Simulation summary

| compound | symmetry | case | method | remark | substitutional energy [eV] |
|---|---|---|---|---|---|
| Sr3BiO6 | R-3 | Sn substituting for Bi, 1 in 4 | DFT (PBEsol) | - | -0.38 |
| InAl2BP4 | R3m | Si at the Al position (Si_{Al}) (site 1 of 2), 1 in 8 | vdW-DF-cx | doubtful: it includes the strain energy of another functional's geometry | 1.38 |
| Ag2Al | P4/nmm | Pt at the Ag position (Pt_{Ag}) (next to 12 Ag), 1 in 16 | DFT-LDA | doubtful: it includes the strain energy of another functional's geometry | -0.10 |
| Pb8S6SeTe | P2/m | Bi at the Pb position (Bi_{Pb}) (site 3 of 4), 1 in 16 | r²SCAN+rVV10 | - | 1.22 |
| wurtzstannite Cu2HgGeS4 | - | Bi at the Ge position (Bi_{Ge}), 1 in 4 | PET-OMAD-S (machine-learned potential) | - | 1.24 |
| CdInSbSe | R3m | Ga at the Cd position (Ga_{Cd}), 1 in 7 | DFT (PBEsol) | doubtful | 0.72 |
| BeTe | F-43m | Sn substituting for Te, 1 in 27 | r²SCAN+D3(BJ)-ATM | doubtful | 3.54 |
| Ba3MoO6 | R-3 | F at the O position (F_{O}) (site 1 of 2), 1 in 24 | DFT (PBEsol) | - | -0.66 |
| Ti4VC2N3 | R3m | Pb substituting for Ti (site 1 of 4), 1 in 16 | SevenNet-0 (machine-learned potential) | - | 6.78 |
| Mg2CdZnTe4 | Amm2 | In at the Cd position (In_{Cd}), 1 in 4 | TM | doubtful: it includes the strain energy of another functional's geometry | 1.02 |
| TiHfCN | P4mm | vanadium at the Ti position (next to 5 C and 1 N), 1 in 12 | DFT (PBEsol) | - | 1.31 |
| BaScCuSe3 | Cmcm | Cl at the Se position (Cl_{Se}) (4-fold site), 1 in 18 | HSE06 hybrid DFT | - | 0.69 |